First-principles data

low-density a-InGaZnO4 model with ρ = 5.24 g·cm⁻³, Ga atom (bonded to 4 O at 1.82 to 1.95 Å), quenched structure 3, no defects by r2SCAN with semicore states (remark: such values missed their lab check; a learned potential made the glass; the sign means little, as η is near 1) -> quadrupole coupling C_Q of ⁷¹Ga -19.8 MHz